DFT results

We ran HSE06 on the (110) surface of zircon-type ScAsO4 in I41/amd (ending in 2 O over ScAs, from the bulk band edges) and found that its ionization potential is 9.44 eV.